Calculated properties

formula	space group	theory	result
Yb2PdGe6	Amm2	r²SCAN	resistivity times mean free path along worst axis 51.2 ×10⁻¹⁶ Ω m²
C12H18Cl3NO2Si2Ti	P-1	r2SCAN+rVV10	mean Bader basin volume (Cl) 33.5 Å³
2H-LiTaS2	-	r²SCAN	field gradient Vzz (Li) -0.054 ×10²¹ V/m²; field gradient's asymmetry (Li) 0.00; quadrupole coupling size (Li) 0.053 MHz; highest NQR line (Li) 0.026 MHz; field gradient Vzz (Ta) -6.55 ×10²¹ V/m²; field gradient's asymmetry (Ta) 0.00
BaSrCdBiSb	Cmc2_1	r2SCAN+rVV10	electrons per atom (filled shells, Bi 6p) 4.8; band centre from the valence band top (filled shells, Bi 6p) -1.42 eV; electrons per atom (filled shells, Sb 5s) 1.8; band centre from the valence band top (filled shells, Sb 5s) -8.70 eV; electrons per atom (filled shells, Sb 5p) 4.8; band centre from the valence band top (filled shells, Sb 5p) -1.65 eV
Y2Ag2Al3	C2/m	r²SCAN	formation energy -0.43 eV per atom
Cs4Pr6C2I13	I4_1/amd	r2SCAN+rVV10	mean Bader basin volume (Cs) 44.3 Å³; mean Bader basin volume (Pr) 22.6 Å³; mean Bader basin volume (C) 15.9 Å³; mean Bader basin volume (I) 51.7 Å³
(C6H8N2)(C6I2F4)	P-1	r2SCAN+rVV10	calculated least direct gap 3.04 eV; calculated band gap with spin-orbit coupling 2.95 eV
Rb3Tm(BO3)2	P-3m1	r²SCAN	distance to the next valence band 0.24 eV
La2Fe3Al9	C2/c	r²SCAN	mean Bader charge (La) 1.18 e; mean Bader charge (Fe) -1.70 e; mean Bader charge (Al) 0.31 e
Ti3Al4C6	R-3m	r²SCAN	elastic constant (C11) 408 GPa; elastic constant (C12) 153 GPa; elastic constant (C13) 88.7 GPa; elastic constant (C33) 397 GPa; elastic constant (C44) 137 GPa; elastic constant (C14) -15.0 GPa
CaBi2FeO6	R3	r2SCAN+U	field gradient Vzz (Ca) 1.95 ×10²¹ V/m²; field gradient's asymmetry (Ca) 0.08; quadrupole coupling size (Ca) 1.93 MHz; highest NQR line (Ca) 0.413 MHz; field gradient Vzz (Fe) 2.16 ×10²¹ V/m²; field gradient's asymmetry (Fe) 0.39
BaMg5Bi4	P-3m1	r2SCAN+rVV10	nearest neighbours (Mg–Bi) 2.92 Å; nearest neighbours (Ba–Bi) 3.53 Å
Ac2NiSnO6	P2_1/c	r2SCAN+U	field gradient Vzz (Sn) 0.87 ×10²¹ V/m²; field gradient's asymmetry (Sn) 0.68
Cu2FeGa	P4/mmm	r²SCAN	elastic constant (C11) 195 GPa; elastic constant (C12) 114 GPa; elastic constant (C13) 118 GPa; elastic constant (C33) 220 GPa; elastic constant (C44) 87.2 GPa; elastic constant (C66) 81.2 GPa
TiNb6Pt	Amm2	r²SCAN	mean Bader basin volume (Ti) 11.1 Å³; mean Bader basin volume (Nb) 17.2 Å³; mean Bader basin volume (Pt) 24.1 Å³
C11H17NO	C2	r2SCAN+rVV10	elastic constant (C46) -0.8 GPa
Hf4ZrZn	P4/mmm	r²SCAN	electrons per atom (filled shells, Hf 5d) 3.1; band centre from the Fermi level (filled shells, Hf 5d) -1.65 eV; electrons per atom (filled shells, Zr 4d) 3.1; band centre from the Fermi level (filled shells, Zr 4d) -1.33 eV; electrons per atom (filled shells, Zn 3d) 9.9; band centre from the Fermi level (filled shells, Zn 3d) -7.43 eV
NaCuUS3	Cmcm	r²SCAN	sizes of spin moments (with spin-orbit coupling, U) 1.82 μB; net spin moment (with spin-orbit coupling) 1.89 μB per formula unit
Rb2VBr4Cl2	I4/mmm	r2SCAN+U+rVV10 shifted to the HSE06 gap	refractive index at 589 nm (across c) 2.24; refractive index at 589 nm (along c) 2.57
Ca3In8	C2/m	r²SCAN	permittivity at 633 nm (ε1) -10; permittivity at 633 nm (ε2) 23
ScSbO4	C2/c	r²SCAN	electron density of states mass 0.49 m_e; effective density of conduction states at 300 K 8.5e+18 per cm³; distance to the next conduction band 0.73 eV; hole mass 3.9 m_e; hole density of states mass 4.4 m_e; effective density of valence states at 300 K 2.3e+20 per cm³
YAu2Ga2	I4/mmm	r²SCAN	colour CIELAB (L*) 79; colour CIELAB (a*) 4; colour CIELAB (b*) 11; colour CIELAB (C*) 11
C17H18N2O	P2_1	r2SCAN+rVV10	mean Bader charge (C) 0.10 e; mean Bader charge (H) 0.07 e; mean Bader charge (O) -1.26 e; mean Bader charge (N) -0.80 e
C12H12Cu2N8	P2_1/c	HSE06	calculated band gap 2.97 eV